Computed values

We ran LAK on r2SCAN geometries on an O atom (bonded to 1 In, 2 Ga and 1 Zn at 1.91 to 2.21 Å) in amorphous mixed oxide of indium, gallium and zinc in the atomic proportions 1:2:1 (defect-free, melt-quenched sample 1) (remark: such values missed their lab check; a learned potential made the glass) and found that its quadrupole coupling C_Q of ¹⁷O is 2.90 MHz.
When an O atom (bonded to 1 In and 2 Ga; 3.15 Å from the defect) at an O vacancy holding one H (charge -1; as H on metal; the missing O was bonded to 2 In, 1 Ga and 1 Zn; nearest metals Ga at 1.8 Å, In at 1.9 Å, Zn at 2.6 Å, In at 3.0 Å and Ga at 3.6 Å) in amorphous mixed oxide of indium, gallium and zinc in the atomic proportions 1:3:2 is calculated with LAK on r2SCAN geometries (remark: such values missed their lab check; a learned potential made the glass; it may ionize in a larger cell; metals trap two of the electrons, and in HSE06 such forms are almost never as stable as charge +1), the quadrupole coupling C_Q of ¹⁷O is 3.68 MHz.
When an O atom (bonded to 2 In and 1 Ga; to 1 In, 1 Ga and 1 Zn without the defect; 2.96 Å from the defect) at interstitial H (charge -1; as H on metal; nearest metals Ga at 1.5 Å and In at 3.3 Å) in a-InGaZnO4 (low density, 4.75 g/cc) is calculated with DFT (r2SCAN) (remark: such values missed their lab check; a learned potential made the glass; usually not the lowest form at this charge), the quadrupole coupling C_Q of ¹⁷O is 3.64 MHz and the field-gradient asymmetry η is 0.83.
We ran HSE06 on r2SCAN geometries on an O atom (bonded to 4 In; 3.68 Å from the defect) at an O vacancy (charge +2; the missing O was bonded to 4 In; nearest metals In at 2.0 Å, In at 2.4 Å, In at 2.5 Å, In at 2.7 Å and In at 3.2 Å) in amorphous In2O3 (remark: such values missed their lab check; a learned potential made the glass; includes a lasting rearrangement of the glass) and found that its quadrupole coupling C_Q of ¹⁷O is 2.27 MHz.
We ran LAK on r2SCAN geometries on an O atom (bonded to 4 In; 3.44 Å from the defect) at an O vacancy holding one H (charge -1; as H on metal; the missing O was bonded to 3 In; nearest metals In at 1.9 Å, In at 2.2 Å, In at 2.4 Å, In at 2.5 Å and Ga at 3.6 Å) in amorphous mixed oxide of indium, gallium and zinc in the atomic proportions 5:1:6 (remark: such values missed their lab check; a learned potential made the glass; it may ionize in a larger cell; metals trap two of the electrons, and in HSE06 such forms are almost never as stable as charge +1; includes a lasting rearrangement of the glass) and found that its quadrupole coupling C_Q of ¹⁷O is 2.13 MHz.
When an O atom (bonded to 2 In and 1 Ga at 1.93 to 2.19 Å) in amorphous mixed oxide of indium, gallium and zinc in the atomic proportions 2:1:3 (defect-free, melt-quenched sample 2) is calculated with DFT (r2SCAN) (remark: such values missed their lab check; a learned potential made the glass), the quadrupole coupling C_Q of ¹⁷O is 3.36 MHz and the field-gradient asymmetry η is 0.53.
When an O atom (bonded to 3 In and 1 Ga at 1.91 to 2.29 Å) in amorphous InGaO_x (In/Ga = 3/1) (defect-free, melt-quenched sample 4) is calculated with r2SCAN with semicore states (remark: such values missed their lab check; a learned potential made the glass; the sign means little, as η is near 1), the quadrupole coupling C_Q of ¹⁷O is -1.87 MHz.
We ran HSE06 on r2SCAN geometries on an O atom (bonded to 1 In, 1 Ga and 2 Zn at 1.90 to 2.19 Å) in amorphous mixed oxide of indium, gallium and zinc in the atomic proportions 1:3:6 (defect-free, melt-quenched sample 1) (remark: such values missed their lab check; a learned potential made the glass) and found that its quadrupole coupling C_Q of ¹⁷O is 1.55 MHz.
When an O atom (bonded to 3 In; 3.66 Å from the defect) at interstitial H (charge -1; as a hydroxyl; nearest metals Ga at 2.2 Å, Zn at 2.2 Å, Ga at 2.5 Å, Zn at 2.6 Å and In at 3.1 Å) in amorphous mixed oxide of indium, gallium and zinc in the atomic proportions 4:2:3 is calculated with LAK on r2SCAN geometries (remark: such values missed their lab check; a learned potential made the glass; metals trap two of the electrons, and in HSE06 such forms are almost never as stable as charge +1; includes a lasting rearrangement of the glass), the quadrupole coupling C_Q of ¹⁷O is 4.87 MHz.
We ran LAK on r2SCAN geometries on an O atom (bonded to 4 Zn at 1.90 to 2.05 Å) in amorphous mixed oxide of indium, gallium and zinc in the atomic proportions 1:1:2 (defect-free, melt-quenched sample 5) (remark: such values missed their lab check; a learned potential made the glass) and found that its quadrupole coupling C_Q of ¹⁷O is -0.78 MHz.
We ran LAK on r2SCAN geometries on an O atom (bonded to 2 In and 2 Ga at 1.96 to 2.34 Å) in amorphous mixed oxide of indium, gallium and zinc in the atomic proportions 2:1:2 (defect-free, melt-quenched sample 4) (remark: such values missed their lab check; a learned potential made the glass) and found that its quadrupole coupling C_Q of ¹⁷O is 2.30 MHz.
When an O atom (bonded to 3 In and 1 Zn at 2.03 to 2.29 Å) in amorphous mixed oxide of indium, gallium and zinc in the atomic proportions 2:1:1 (defect-free, melt-quenched sample 2) is calculated with DFT (r2SCAN) (remark: such values missed their lab check; a learned potential made the glass), the quadrupole coupling C_Q of ¹⁷O is 2.07 MHz and the field-gradient asymmetry η is 0.85.
When an O atom (bonded to 1 Ga and 2 Zn; 2.45 Å from the defect) at interstitial H (charge +1; as a hydroxyl; nearest metals Zn at 2.6 Å, In at 2.8 Å, Zn at 2.8 Å, In at 2.9 Å and Ga at 3.0 Å) in amorphous mixed oxide of indium, gallium and zinc in the atomic proportions 5:1:3 is calculated with DFT (r2SCAN) (remark: such values missed their lab check; a learned potential made the glass; includes a lasting rearrangement of the glass), the quadrupole coupling C_Q of ¹⁷O is 4.55 MHz and the field-gradient asymmetry η is 0.37.
We ran HSE06 on r2SCAN geometries on an O atom (neighbours Zn at 1.91 Å (which has 4 O), Zn at 1.98 Å (4 O), Zn at 1.99 Å (4 O); 3.39 Å from the defect) at an O vacancy holding one H (charge -1; as H on metal; the missing O was bonded to 1 In and 2 Zn; nearest metals Zn at 1.9 Å, Zn at 1.9 Å, In at 2.5 Å, Zn at 3.0 Å and Ga at 3.1 Å) in amorphous mixed oxide of indium, gallium and zinc in the atomic proportions 1:1:4 (remark: such values missed their lab check; a learned potential made the glass; metals trap two of the electrons, and in HSE06 such forms are almost never as stable as charge +1; includes a lasting rearrangement of the glass) and found that its quadrupole coupling C_Q of ¹⁷O is 3.90 MHz and its field-gradient asymmetry η is 0.50.
When an O atom (bonded to 3 In and 1 Zn at 2.06 to 2.39 Å) in amorphous mixed oxide of indium, gallium and zinc in the atomic proportions 4:1:1 (defect-free, melt-quenched sample 2) is calculated with r2SCAN with semicore states (remark: such values missed their lab check; a learned potential made the glass), the quadrupole coupling C_Q of ¹⁷O is 3.05 MHz.
We ran HSE06 on r2SCAN geometries on an O atom (bonded to 1 In and 2 Ga; 2.63 Å from the defect) at interstitial H (charge -1; as H on metal; nearest metals Ga at 1.6 Å, In at 2.5 Å, In at 2.7 Å, Ga at 3.2 Å and Ga at 3.3 Å) in amorphous mixed oxide of indium, gallium and zinc in the atomic proportions 3:2:1 (remark: such values missed their lab check; a learned potential made the glass; usually not the lowest form at this charge; includes a lasting rearrangement of the glass) and found that its quadrupole coupling C_Q of ¹⁷O is 4.90 MHz.